First-principles data

We ran HSE06 on r2SCAN geometries on a Zn atom (bonded to 5 O; 2.69 Å from the defect) at interstitial H (charge -1; as H on metal; nearest metals Zn at 1.7 Å, Zn at 1.7 Å, Zn at 2.6 Å, Zn at 2.7 Å and Zn at 2.9 Å) in amorphous InZnO_x (In/Zn = 1/2) (remark: such values missed their lab check; a learned potential made the glass; usually not the lowest form at this charge; includes a lasting rearrangement of the glass) and found that its quadrupole coupling C_Q of ⁶⁷Zn is -27.4 MHz. When the complex formed by a titanium substitutional on hafnium and a scandium substitutional on hafnium in m-HfO2 (charge 0, spin 1/2, about C1 symmetry, nucleus: O with 3 Hf at 2.03 to 2.16 Å, 2.85 Å from the atom with the most spin) is calculated with DD-PBE0 on HSE06 geometries (remark: a lower, rearranged state exists), the isotropic ¹⁷O hyperfine coupling a is -5.31 MHz, the axial ¹⁷O hyperfine coupling b (A∥ = a + 2b) is -6.71 MHz, the quadrupole coupling eQVzz/h of ¹⁷O is -1.06 MHz and the net spin on the atom (in its Voronoi cell) is 0.037 electrons. We ran B3LYP-D4/C-PCM on the fourth intermediate in the aqueous cleavage of the Si-N bond of Si(NH2)2(OH)-N(SiH3)2 (a cluster model of silicon nitride) by H2F3⁻ (3 further explicit waters, etchant at 1 mol/L, associative path; at this point: adduct) and found that its Si-N distance (bond to the leaving group) is 2.011 Å. We ran r2SCAN+rVV10 on the reaction Sn-O + HCl → Sn-Cl + H-O of one molecule with one Sn-O bond in amorphous SnO2 (at one 2.07 Å bond picked as typical, with the attacked Sn bonded to 5 O, and the leaving O to 3 Sn at angles of 113° and 128° to the bond) (remark: a learned potential made the glass; other bonds change too; the molecule falls apart with no barrier; the attacked bond doesn't fully break; includes a lasting rearrangement of the glass) and found that its zero-point correction to the reaction energy (from the free gas and the empty glass) is 0.16 eV.